First-principles data

| Crystal | Space group | Case | Functional | Remark | Germanium-73 quadrupole coupling constant (QCC) [MHz] | Quadrupolar asymmetry parameter η_Q | Site spin magnetisation (Voronoi-cell integration) [electrons] | Site-projected net spin of s character (PAW sphere) [electrons] | Site-projected net spin of p character (PAW sphere) [electrons] | Integrated d spin density inside the atomic PAW sphere [electrons] |
|---|---|---|---|---|---|---|---|---|---|---|
| rutile GeO2 | P42/mnm | N on O's site next to N on O's site, charge +1, spin 1/2, about C1 symmetry, nucleus: Ge with 4 O at 1.78 to 1.91 Å and 2 N at 1.92 Å, 1.92 Å from the atom with the most spin | DFT-HSE06 | this charge is never the stable one | -28.6 | 0.54 | 0.002 | -0.005 | -0.002 | 0.006 |